Within DFT-r2SCAN, the (110) surface of MgSe2O5 (space group Pbcn) (ending in O over Mg) is found to have an isotropic part of the surface stress tensor (positive for tension) of 0.3 N/m.